Calculated properties

At the vdW-DF level, a neutral vacant Ge site (6-fold site) in GeN<sub>4</sub>SiSn (Cm) (28-atom cell, μ<sub>i</sub> = μ<sub>i</sub>(pure element)) (remark: doubtful: it includes the strain energy of another functional's geometry) shows an E<sub>form</sub> of 4.67 eV. At the DFT (PBEsol) level, a neutral B self-interstitial in omega-tungsten diboride (48-site supercell, μ_B at the B-rich limit) shows an E<sub>form</sub> of 3.05 eV. At the RPBE level, neutral Ti on the Ba site in barium metatitanate (Pm) (30-atom cell, μ<sub>i</sub> = μ<sub>i</sub>(pure element)) (remark: doubtful: it includes the strain energy of another functional's geometry) shows an E<sub>form</sub> of 2.59 eV. According to DFT (r2SCAN), neutral Sn on the Si site (site 1 of 2) in Ge<sub>3</sub>Si<sub>2</sub>Sn (P3m1) (24-atom cell, μ<sub>i</sub> = μ<sub>i</sub>(pure element)) has an E<sub>form</sub> of 0.09 eV. According to PET-OMat-S (machine-learned potential), a neutral vacant P site (next to 1 Al and 3 Ga) in AlAsGa<sub>2</sub>P<sub>2</sub> (P3m1) (24-atom cell, μ<sub>i</sub> = μ<sub>i</sub>(pure element)) has an E<sub>form</sub> of 3.18 eV. At the DFT (r2SCAN) level, a neutral vacant N site (next to 3 Nb and 3 Zr) in Hf<sub>2</sub>N<sub>5</sub>NbZr<sub>2</sub> (R3m) (40-atom cell, μ<sub>i</sub> = μ<sub>i</sub>(pure element)) shows an E<sub>form</sub> of 2.48 eV. According to DFT (PBE), a neutral vacant Au site in Au<sub>2</sub>Cu (P-3m1) (27-site supercell, μ_Au at the Au-rich limit) has an E<sub>form</sub> of 0.66 eV. According to PBE+D3(BJ), a neutral vacant Sb site (site 1 of 3) in BiSb<sub>7</sub> (R3m) (32-site supercell, μ_Sb at the Sb-rich limit) (remark: doubtful: it includes the strain energy of another functional's geometry) has an E<sub>form</sub> of 1.90 eV. At the DFT (r2SCAN) level, a neutral In self-interstitial in BaIn<sub>4</sub> (I4/mmm) (25-site supercell, μ_Ba at the Ba-rich limit) (remark: doubtful: it includes the strain energy of another functional's geometry) shows an E<sub>form</sub> of 3.65 eV. According to DFT (r2SCAN), a neutral Si interstitial in Ge3Si3N8 (R3) (28-atom cell, from the pure elements) (remark: doubtful) has an E<sub>form</sub> of 7.44 eV. At the revPBE+D3(BJ) level, a neutral H interstitial in body-centered cubic trisilver phosphate (32-atom cell, μ<sub>i</sub> = μ<sub>i</sub>(pure element)) (remark: doubtful: it includes the strain energy of another functional's geometry) shows an E<sub>form</sub> of 0.92 eV. According to DFT (PBE), a neutral vacant C site (next to 1 Si) in C<sub>2</sub>SiZr (R3m) (biaxially strained by +3.6% in the (0001) plane (ordered-cell indices), supercell of 28 atoms, chemical potentials of the pure elements) (remark: doubtful: it includes the strain energy of another functional's geometry) has an E<sub>form</sub> of 1.18 eV. At the SevenNet-l3i5+D3(BJ) (machine-learned potential) level, a neutral S vacancy (next to 3 Ti) in TiSnS4 (P-3m1) (under -1.2% of biaxial strain in the (0001) plane, 24-atom cell, from the pure elements) shows an E<sub>form</sub> of 2.43 eV. At the PET-OMat-S (machine-learned potential) level, a neutral Nb-on-W antisite in NbWS2Se2 (P3m1) (24-atom cell, from the pure elements) (remark: doubtful: it includes the strain energy of another functional's geometry) shows an E<sub>form</sub> of -0.98 eV. At the DFT (PBEsol) level, neutral Ga on the P site (next to 2 Ga and 2 In) in GaIn<sub>2</sub>P<sub>3</sub> (Imm2) (30-atom cell, μ<sub>i</sub> = μ<sub>i</sub>(pure element)) shows an E<sub>form</sub> of 2.18 eV. According to DFT (PBE), a neutral vacant O site (site 2 of 6) in ordered Hf<sub>0.25</sub>Zr<sub>0.75</sub>O<sub>2</sub> (Pmm2) (24-atom cell, μ<sub>i</sub> = μ<sub>i</sub>(pure element)) has an E<sub>form</sub> of 5.90 eV. At the MACE-MPA-0 (machine-learned potential) level, a neutral vacant Se site (site 4 of 4) in ordered W<sub>0.25</sub>Mo<sub>0.75</sub>Se<sub>2</sub> (Pmm2) (24-atom cell, μ<sub>i</sub> = μ<sub>i</sub>(pure element)) (remark: doubtful: it includes the strain energy of another functional's geometry) shows an E<sub>form</sub> of 2.33 eV. According to DFT (PBE), a neutral vacant Au site in Ag<sub>3</sub>Au (P-6m2) (36-site supercell, μ_Ag at the Ag-rich limit) (remark: doubtful: it includes the strain energy of another functional's geometry) has an E<sub>form</sub> of 0.73 eV. According to DFT (PBE), a neutral Ge-on-W antisite in WTi3Si3Ge (Pm) (32-atom cell, from the pure elements) has an E<sub>form</sub> of 1.00 eV. According to PBE+D3(BJ), a neutral vacant Se site in MoS<sub>2</sub>Se<sub>2</sub>W (P-6m2) (biaxially strained by -1.5% in the (0001) plane (ordered-cell indices), supercell of 24 atoms, chemical potentials of the pure elements) has an E<sub>form</sub> of 2.60 eV. According to BLYP, a neutral H interstitial in Ga<sub>3</sub>Mg (P6<sub>3</sub>/mmc) (24-site supercell, μ_Mg at the Mg-rich limit) (remark: doubtful: it includes the strain energy of another functional's geometry) has an E<sub>form</sub> of 0.88 eV. According to DFT (PBE), neutral C on the Si site (site 1 of 2) in 4H-carborundum (P6<sub>3</sub>mc) (32-site supercell, μ_C at the C-rich limit) has an E<sub>form</sub> of 3.26 eV. According to DFT (PBE), a neutral vacant Be site (next to 3 P) in AsBe<sub>2</sub>K<sub>2</sub>P (P-6m2) (24-atom cell, μ<sub>i</sub> = μ<sub>i</sub>(pure element)) has an E<sub>form</sub> of 2.01 eV. According to DFT (PBEsol), neutral Al on the Ge site in AlGeSr (P-6m2) (24-atom cell, μ<sub>i</sub> = μ<sub>i</sub>(pure element)) has an E<sub>form</sub> of 0.80 eV.